Calculated properties

| Crystal | Symmetry | System | Functional | Remark | Energy of formation [eV] |
|---|---|---|---|---|---|
| Ti10Al3Sb3 | P-62m | neutral Sb-site vacancy, 32-atom host supercell, chemical potentials taken from the elemental phases | HSE | doubtful: it includes the strain energy of another functional's geometry | 4.62 |
| CaAg5 | F-43m | neutral Ag-site vacancy (16-fold site), 24-atom supercell, Ca-rich conditions | GGA-PBEsol | doubtful: a label or description may not fit the structure that was computed | 0.65 |
| Zr3Ni4Bi2Sb2 | Fmm2 | neutral Zr vacancy (site 1 of 2), 33-atom cell, from the pure elements | PET-OMat-S (machine-learned potential) | - | 2.93 |
| TiSn3S6Se2 | R-3m | neutral Se-on-Sn antisite, 24-atom host supercell, chemical potentials taken from the elemental phases | GGA-PBEsol | - | 1.56 |
| ordered In0.75Al0.25N | Amm2 | neutral In-site vacancy (site 2 of 2), 32-atom host supercell, chemical potentials taken from the elemental phases | SevenNet-l3i5 (machine-learned potential) | - | 6.06 |
| Sr2Sb2O2S3 | C2/m | neutral O-site vacancy, 27-atom host supercell, chemical potentials taken from the elemental phases | r²SCAN | - | 4.03 |
| SrSnS2 | Pmn21 | neutral S-site vacancy (next to 5 Sn and 1 Sr), 32-atom host supercell, chemical potentials taken from the elemental phases | r²SCAN | - | 2.72 |
| Sr3AlO4H | I4/mcm | neutral O-site vacancy, 36-atom host supercell, chemical potentials taken from the elemental phases | vdW-DF-C09 | doubtful: it includes the strain energy of another functional's geometry | 6.50 |
| Mg3Ir2PtIn3 | P-62m | neutral N interstitial, 27-atom cell, from the pure elements | PET-OMAD-S (machine-learned potential) | - | 1.16 |
| HfNbZn2 | P4/mmm | neutral Zn vacancy, 32-atom cell, from the pure elements | mBEEF | doubtful: it includes the strain energy of another functional's geometry | 2.33 |
| Ca3GaN | Pm-3m | neutral Ga-site vacancy, 35-atom host supercell, chemical potentials taken from the elemental phases | mBEEF | doubtful: it includes the strain energy of another functional's geometry | 0.61 |
| Mg3Pd12Al | P4/mmm | neutral Mg-on-Pd antisite (site 5 of 5), 32-atom cell, from the pure elements | mBEEF | doubtful: it includes the strain energy of another functional's geometry | -1.19 |